Simulation summary

| Crystal | Symmetry | Theory | Mean electron effective mass [electron masses] |
|---|---|---|---|
| MgZn2O3 | P3m1 | DFT-LDA | 0.22 |
| aluminium arsenate | I4₁/amd, no. 141 | r²SCAN+D4 | 0.35 |